Computed values

TaVC2 (R-3m) | PET-OMat-S (machine-learned potential) | modulus of rigidity (Hill average) 181.5 GPa | E_VRH 449.0 GPa | elastic modulus C11 522.3 GPa | elastic modulus C12 165.3 GPa | elastic modulus C13 175.7 GPa | elastic modulus C33 483.7 GPa
V2CN (P4/mmm), -0.8% biaxial strain in the (110) plane | PBE+D2 | DOS near EF (about ±0.2 eV) 0.645 states/eV per atom | ⟨vF⟩ 4.608 10⁵ m/s | strain energy Es 2.548 meV per atom | ⟨σ∥⟩ (tension positive) -6.057 GPa